First-principles data

ZrTiSi2 [Pmn2_1] by r2SCAN+SOC → N(E) within ~0.2 eV of EF 0.256 states/eV per atom
hcp Cu [P63/mmc], (10-11) surface, 5.9 Å film by PBE → N(E) within ~0.2 eV of EF 0.357 states/eV per atom
Sn3CGe2(11-20) surface [P3m1], 6.2 Å thick layer by PBE (remark: doubtful) → N(E) within ~0.2 eV of EF 0.290 states/eV per atom
TiNiSi(100) surface [P4/nmm], 5.4 Å thick layer by LDA → N(E) within ~0.2 eV of EF 1.016 states/eV per atom
AlIn [P4/mmm] by SCAN → N(E) within ~0.2 eV of EF 0.408 states/eV per atom, mean Fermi velocity ⟨vF⟩ 15.19 10⁵ m/s
Pt2GeSi(100) surface [Pmma], 7.3 Å thick layer by PBE → N(E) within ~0.2 eV of EF 0.266 states/eV per atom
Hf2Pd, (100)-oriented slab, approximately 8 Å thick, with Au on the outermost Pd sites by PBE → N(E) within ~0.2 eV of EF 0.894 states/eV per atom
GeGaSbTe4 [R3m] by LDA (remark: doubtful) → N(E) within ~0.2 eV of EF 0.644 states/eV per atom
KFeSe2(001) surface [C2/c], 5.2 Å thick layer by LDA (remark: not the ground state) → N(E) within ~0.2 eV of EF 0.816 states/eV per atom, spin polarisation near the Fermi level -50.90 %, maximum local spin moment 2.286 μ_B
AuCuSn2(10-10) surface [P-3m1], 3.7 Å thick layer by PBEsol (remark: doubtful) → N(E) within ~0.2 eV of EF 0.541 states/eV per atom
K2NiF4-type Ba2RuO4(001) surface [I4/mmm], 20.0 Å thick layer by PBEsol → N(E) within ~0.2 eV of EF 0.575 states/eV per atom
CoNiSi2(100) surface [P2_1], 8.9 Å thick layer by PBE → N(E) within ~0.2 eV of EF 0.602 states/eV per atom
TaW2Mo2 [I4/mmm], (110) surface, 4.5 Å film by PBE → N(E) within ~0.2 eV of EF 1.167 states/eV per atom
RhCoPt2(010) surface [C2/m], 4.0 Å thick layer by PBEsol → N(E) within ~0.2 eV of EF 1.566 states/eV per atom, spin polarisation near the Fermi level -39.05 %, maximum local spin moment 2.111 μ_B
CoPt2Cu(110) surface [Pmmm], 6.5 Å thick layer by revPBE → N(E) within ~0.2 eV of EF 1.012 states/eV per atom, maximum local spin moment 2.033 μ_B
TiCo2Al2(110) surface [I4mm], 7.9 Å thick layer by PBEsol → N(E) within ~0.2 eV of EF 0.862 states/eV per atom